First-principles data

According to r²SCAN with HSE06's shift, amorphous Ge13Se75S12 (remark: a learned potential made the glass) has an optical constant n at 1550 nm of 2.458.

According to r²SCAN with HSE06's shift, amorphous Ge10Te64S26 (remark: a learned potential made the glass) has an optical constant n at 1550 nm of 4.057.

According to r²SCAN with HSE06's shift, glassy Si$_{33}$Se$_{67}$ (remark: a learned potential made the glass) has an optical constant n at 1550 nm of 2.101.

At the r²SCAN with HSE06's shift level, glassy Ge$_{42}$Sb$_{20}$Te$_{38}$ (remark: a learned potential made the glass) shows an optical constant n at 1550 nm of 5.114.

According to r²SCAN with HSE06's shift, glassy Ge$_{27}$Sb$_{10}$Te$_{41}$Se$_{22}$ (remark: a learned potential made the glass) has an optical constant n at 1550 nm of 4.018.

At the r²SCAN with HSE06's shift level, glassy Si$_9$As$_{44}$Sb$_{17}$Se$_{30}$ (remark: a learned potential made the glass) shows an optical constant n at 1550 nm of 3.630.

At the r²SCAN with HSE06's shift level, glassy As$_{37}$Sb$_{13}$Se$_{50}$ (remark: a learned potential made the glass) shows an optical constant n at 1550 nm of 3.082.

At the r²SCAN with HSE06's shift level, glassy Ge$_{16}$Sb$_9$S$_{75}$ (remark: a learned potential made the glass) shows an optical constant n at 1550 nm of 2.205.

At the r²SCAN with HSE06's shift level, glassy Ge$_{22}$As$_{23}$Te$_{42}$Se$_{13}$ (remark: a learned potential made the glass) shows an optical constant n at 1550 nm of 3.932.

According to r²SCAN with HSE06's shift, glassy Ge$_{21}$As$_9$Te$_9$Se$_{61}$ (remark: a learned potential made the glass) has an optical constant n at 1550 nm of 2.619.

At the r²SCAN with HSE06's shift level, amorphous As31Ge17Se29Te23 (remark: a learned potential made the glass) shows an optical constant n at 1550 nm of 3.263.

At the r²SCAN with HSE06's shift level, amorphous Ga12Te88 (remark: a learned potential made the glass) shows an optical constant n at 1550 nm of 4.526.